{"formula": "YAgO2", "sg": "P63/mmc", "case": "electrons", "xc": "r2SCAN+SOC", "thermoelectric power (TEP) at 600 K with doping of 1e+21 per cubic centimetre [μV K⁻¹]": -50}
{"formula": "NiRb₂F₆", "sg": "No. 225", "case": "holes", "xc": "HSE06+SOC", "remark": "The holes are so heavy that they may hop rather than move in bands, which the calculation assumes", "thermoelectric power (TEP) at 600 K with doping of 1e+18 per cubic centimetre [μV K⁻¹]": 916, "thermoelectric power (TEP) at 600 K with doping of 1e+19 per cubic centimetre [μV K⁻¹]": 717, "thermoelectric power (TEP) at 600 K with doping of 1e+20 per cubic centimetre [μV K⁻¹]": 519, "thermoelectric power (TEP) at 600 K with doping of 1e+21 per cubic centimetre [μV K⁻¹]": 320}
{"formula": "ZnGeAs₂", "sg": "No. 115", "case": "holes", "xc": "HSE06+SOC", "thermoelectric power (TEP) at 600 K with doping of 1e+18 per cubic centimetre [μV K⁻¹]": -69, "thermoelectric power (TEP) at 600 K with doping of 1e+19 per cubic centimetre [μV K⁻¹]": 127, "thermoelectric power (TEP) at 600 K with doping of 1e+20 per cubic centimetre [μV K⁻¹]": 165, "thermoelectric power (TEP) at 600 K with doping of 1e+21 per cubic centimetre [μV K⁻¹]": 68}
{"formula": "spinel Al₂ZnSe₄", "case": "electrons", "xc": "HSE06+SOC", "thermoelectric power (TEP) at 600 K with doping of 1e+18 per cubic centimetre [μV K⁻¹]": -554, "thermoelectric power (TEP) at 600 K with doping of 1e+19 per cubic centimetre [μV K⁻¹]": -359, "thermoelectric power (TEP) at 600 K with doping of 1e+20 per cubic centimetre [μV K⁻¹]": -183, "thermoelectric power (TEP) at 600 K with doping of 1e+21 per cubic centimetre [μV K⁻¹]": -56}
{"formula": "Ca₆GeO₈", "sg": "No. 225", "case": "holes", "xc": "HSE06+SOC", "thermoelectric power (TEP) at 600 K with doping of 1e+18 per cubic centimetre [μV K⁻¹]": 831, "thermoelectric power (TEP) at 600 K with doping of 1e+19 per cubic centimetre [μV K⁻¹]": 633, "thermoelectric power (TEP) at 600 K with doping of 1e+20 per cubic centimetre [μV K⁻¹]": 434, "thermoelectric power (TEP) at 600 K with doping of 1e+21 per cubic centimetre [μV K⁻¹]": 237}
{"formula": "NiGeS₃", "sg": "No. 12", "case": "electrons", "xc": "HSE06+SOC", "thermoelectric power (TEP) at 600 K with doping of 1e+18 per cubic centimetre [μV K⁻¹]": -657, "thermoelectric power (TEP) at 600 K with doping of 1e+19 per cubic centimetre [μV K⁻¹]": -459, "thermoelectric power (TEP) at 600 K with doping of 1e+20 per cubic centimetre [μV K⁻¹]": -271, "thermoelectric power (TEP) at 600 K with doping of 1e+21 per cubic centimetre [μV K⁻¹]": -134}
{"formula": "HfGeTe", "sg": "No. 129", "case": "electrons", "xc": "r2SCAN+SOC", "remark": "The undoped crystal's own electrons and holes change the coefficient by 10 μV/K or more up to 10²¹ per cm³ at 300 K, up to 10²¹ at 600 K and up to 10²¹ at 900 K, and the second set's often at heavier doping and lower temperature too. Those values, of which some even have their sign reversed, hang on the overlap, and on giving electrons and holes the same relaxation time. r2SCAN can close a real gap. HSE06 gives these bands no gap", "thermoelectric power (TEP) at 600 K with doping of 1e+18 per cubic centimetre [μV K⁻¹]": 1, "thermoelectric power (TEP) at 600 K with doping of 1e+19 per cubic centimetre [μV K⁻¹]": 1, "thermoelectric power (TEP) at 600 K with doping of 1e+20 per cubic centimetre [μV K⁻¹]": 1, "thermoelectric power (TEP) at 600 K with doping of 1e+21 per cubic centimetre [μV K⁻¹]": 4}
{"formula": "Al₁₂CaSi₄O₂₇", "sg": "No. 147", "case": "electrons", "xc": "r2SCAN+SOC", "thermoelectric power (TEP) at 600 K with doping of 1e+21 per cubic centimetre [μV K⁻¹]": -9}